First-principles data

Calculations on the Mn(Ga)-Si(Ga) complex in wurtzite GaN (charge +1, spin 2, about Cs symmetry, nucleus: Ga with 4 N at 1.93 to 1.95 Å, 3.23 Å from the atom with the most spin, mean of 2 alike) with HSE yield an e²qQ/h for ⁶⁹Ga of -2.39 MHz, a η of 0.27, a N↑ − N↓ in the atom's Voronoi cell of 0.012 electrons, an atomic s spin population ρ_s (PAW sphere) of 0.003 electrons, a net p-electron spin within the atom's projector augmented-wave sphere of 0.005 electrons and a d contribution to the site's PAW-sphere spin magnetisation of 0.003 electrons.